DFT results

crystal; case; functional; remark; result
gaseous RhCp(PH3); name: (cyclopentadienyl)(phosphine)rhodium; r2SCAN-D4//ωB97X-D3(BJ); not checked against measurements; negative-ion vertical detachment energy 1.19 eV
gaseous VOF2; name: difluorooxovanadium; B2GP-PLYP-D3(BJ)//ωB97X-D3(BJ); "not checked against measurements; spin-contaminated"; negative-ion vertical detachment energy 3.21 eV
gaseous AlCl(NH3); name: amminechloroaluminium; CCSD(T)//ωB97X-D3(BJ); "not checked against measurements; the ion is at best metastable"; E(neutral) − E(anion) at the optimised anion geometry (weakly bound fragments) 0.43 eV
gaseous InMe3(NHMe2); name: (dimethylamine)trimethylindium; r2SCAN-D4//ωB97X-D3(BJ); "not checked against measurements; the ion is at best metastable"; E(neutral) − E(anion) at the optimised anion geometry (weakly bound fragments) 1.18 eV
gaseous Me2S2; name: dimethyl disulfide; PBE0-D3(BJ)//ωB97X-D3(BJ); not checked against measurements; negative-ion vertical detachment energy 1.81 eV
gaseous Mo(iPr)Cl5; name: pentachloro(isopropyl)molybdenum; ωB97M-V//ωB97X-D3(BJ); "not checked against measurements; far from the other functionals"; negative-ion vertical detachment energy 4.50 eV
gaseous SiCl2(C2H4); name: dichloro(ethylene)silicon; ωB97M-V//ωB97X-D3(BJ); "not checked against measurements; spin-contaminated"; VDE (rearranged anion) 2.69 eV
gaseous RhHCl2; name: dichlorohydridorhodium; ωB97M-V//ωB97X-D3(BJ); not checked against measurements; negative-ion vertical detachment energy 3.73 eV
gaseous OsBr; name: osmium monobromide; r2SCAN-D4//ωB97X-D3(BJ); not checked against measurements; negative-ion vertical detachment energy 2.34 eV
gaseous ZrCl(OEt); name: chloro(ethoxo)zirconium; B2GP-PLYP-D3(BJ)//ωB97X-D3(BJ); not checked against measurements; negative-ion vertical detachment energy 1.07 eV
gaseous YCl3(SMe2); name: trichloro(dimethyl sulfide)yttrium; ωB97M-V//ωB97X-D3(BJ); "not checked against measurements; spin-contaminated; not a one-electron transition, so may not be a spectrum's first strong band"; E(neutral) − E(anion) at the optimised anion geometry (weakly bound fragments) 4.87 eV
gaseous VO2Br; name: bromodioxovanadium; B2GP-PLYP-D3(BJ)//ωB97X-D3(BJ); "not checked against measurements; the double hybrid and the other functionals disagree"; negative-ion vertical detachment energy 2.41 eV